Simulation summary

| Compound | System | Theory | Remark | Contribution of the assigned motion to the band [%] |
|---|---|---|---|---|
| amorphous SiO2 with 4.1 OH per nm² | band of the torsion of OH bonded to Si (one mode per cell) at the reacting site before the step O-H* + O-Hf(NEtMe)3* → (O)2Hf(NEtMe)2* + HNEtMe (earlier: Hf(NEtMe)4 binds at O-H and loses NEtMe as HNEtMe), 1.5 nm² cell | r2SCAN+rVV10 | one small patch, and a learned potential made the glass | 77 |
| β-Si3N4(0001) with 6.0 NH2 and 6.0 NH per nm² | band of the bend of CH bonded to two C and Hf (mixed with the C-C stretch of CH bonded to two C and Hf; the highest in wavenumber of 5 such; 2 modes per cell) at the reacting site after the step N-H* + HfCp(NMe2)3 → N-Hf(C5H5)(NMe2)2* + HNMe2, 1.5 nm² cell | r2SCAN+rVV10 | the product may have lower forms | 49 |